Computed values

At the DFT (r2SCAN) level, chalcopyrite LiInSe2(102) shows a surface formation energy of 0.49 J/m^2.
At the HSE06+D3 level, Na2PdSe2 (space group Cmc21) shows an average volume per atom of 20.8 Å^3/atom.